DFT results

r2SCAN predicts that Cr3V [#71] has a volume-normalized absorption cross section of a small nanosphere in water (400–700 nm) of 7.4 μm²/μm³ and a volume-normalized absorption cross section of a small nanosphere in water (700–1350 nm) of 4.1 μm²/μm³.

r2SCAN shifted to the HSE06 gap gives Li3AgN4O12 [#155] a direct absorption edge (α = 1 μm⁻¹) of 4.31 eV, a calculated absorption edge offset above Eg of 0.21 eV, a direct absorption edge (α = 10 μm⁻¹) of 4.86 eV, an α at 589 nm (direct transitions only) of 0.00 per μm and a η_max of an ideal 0.5 μm thick solar cell (direct transitions only) of 0.0 %.

r2SCAN predicts that Am2RaCs2O7 [#139] has an electron DOS effective mass of 19 m_e, a conduction band effective density of states Nc at room temperature of 2.1e+21 cm^-3, a CB1–CB2 separation within the CBM spin channel of 0.00 eV, a hole effective mass mh* of 5.4 m_e, a valence-band density-of-states effective mass of 11 m_e and a hole effective density of states (Nv) at room temperature of 9e+20 cm^-3.

r2SCAN predicts that GaRhNiTi [#216] has a formation enthalpy of -0.70 eV atom⁻¹.